Computed values

Q: What does RPBE at r2SCAN's lattice give for Hf on Y's site next to N on O's site in cubic Y2O3 (space group Ia-3) (charge -1, C1 symmetry)?
A: The N-Hf bond distance at the defect site is 2.038 Å.